crystal	symmetry	case	functional	remark	result
ScRuP	P6̄2m	-	r²SCAN+rVV10	-	N(E) within ~0.2 eV of EF 0.299 states/eV per atom
Li₅AgCu₄	Cmmm	-0.75% strain applied along the [100] axis	LDA	-	N(E) within ~0.2 eV of EF 0.298 states/eV per atom
BaTiAs₂	P6₃/mmc	-	r2SCAN	-	N(E) within ~0.2 eV of EF 0.239 states/eV per atom
Au₂Ni₂AsP	P4mm	-	r2SCAN	-	N(E) within ~0.2 eV of EF 0.608 states/eV per atom; unscreened plasma energy averaged over polarisation directions 5.575 eV; basal-plane Drude plasma energy ħω_p 5.816 eV; free-carrier plasma energy in the c direction 5.059 eV; directionally averaged resistivity–mean free path product 9.458 10⁻¹⁶ Ω m²; (ρλ)_ab 8.970 10⁻¹⁶ Ω m²
molybdenum diarsenide	C2/m	+4.5% uniaxial deformation along [001], cell otherwise fixed	LDA	-	N(E) within ~0.2 eV of EF 0.364 states/eV per atom
CaPtCuGe₂	I4̄m2	-	r2SCAN	-	N(E) within ~0.2 eV of EF 0.440 states/eV per atom; unscreened plasma energy averaged over polarisation directions 5.580 eV; basal-plane Drude plasma energy ħω_p 5.317 eV; free-carrier plasma energy in the c direction 6.071 eV; directionally averaged resistivity–mean free path product 11.95 10⁻¹⁶ Ω m²; (ρλ)_ab 12.13 10⁻¹⁶ Ω m²
CaIrGa3	I4mm	on the lattice of CaIrSn3	r²SCAN+SOC	doubtful: a control may not isolate what it is meant to, or may not be quite as described	N(E) within ~0.2 eV of EF 0.461 states/eV per atom
GaY₂Ag	Fm3̄m	keeping the MgY₂Ag lattice	AM05	-	N(E) within ~0.2 eV of EF 0.791 states/eV per atom; Fermi velocity averaged over the Fermi surface 2.562 10⁵ m/s
MnAu₅	Cmmm	keeping the MnPd₅ lattice	LDA	-	N(E) within ~0.2 eV of EF 0.458 states/eV per atom; degree of spin polarisation around EF -35.06 %; largest single-site spin moment (m_max) 3.651 μB
ZrNbSn₂Sb₂	P4mm	keeping the ZrNbGe₂Sb₂ lattice	HSE06	-	N(E) within ~0.2 eV of EF 0.228 states/eV per atom
ScCu4In	F-43m	+2.4% uniaxial strain along [001], other dimensions held	PBEsol	-	N(E) within ~0.2 eV of EF 0.116 states/eV per atom; elastic strain energy 4.946 meV atom⁻¹; axial stress under uniaxial loading (tensile positive) 4.529 GPa
TaMo₄CN₄	P3m1	-	mBEEF	-	N(E) within ~0.2 eV of EF 0.383 states/eV per atom